DFT results

Crystal  Symmetry  Functional  Result
Co2Te3O8  C2/c  r2SCAN+U  elastic stiffness C44 22.7 GPa; elastic stiffness C55 42.9 GPa; elastic stiffness C66 19.6 GPa; elastic stiffness C15 1.1 GPa; elastic stiffness C25 6.9 GPa; elastic stiffness C35 -4.1 GPa
erbium selenite  P-1  r2SCAN meta-GGA  5d orbital population per Er atom (occupied states) 1.2; centroid of the occupied Er 5d PDOS (E_VBM = 0) -3.28 eV; 4p orbital population per Se atom (occupied states) 2.1; centroid of the occupied Se 4p PDOS (E_VBM = 0) -4.72 eV; 2p orbital population per O atom (occupied states) 4.9; centroid of the occupied O 2p PDOS (E_VBM = 0) -2.52 eV